zircon scandium vanadate, substitutional Sn impurity at the Sc site, 1 in 6
functional: DFT (PBEsol)
net spin moment of the cell: 0.997 μB
largest spin moment on one atom: 0.163 μB